Simulation summary

aqueous [Co(P2O7)(H2O)4]²⁻ ion, octahedral, quartet, ligand bound by 2 phosphoryl O; ligand, in any protonation state: pyrophosphate by B3LYP-D4/C-PCM with no outer waters → bond length from Co to the ligand's phosphoryl O 2.077 Å, shortest bond length from Co to water 2.151 Å, longest bond length from Co to water 2.163 Å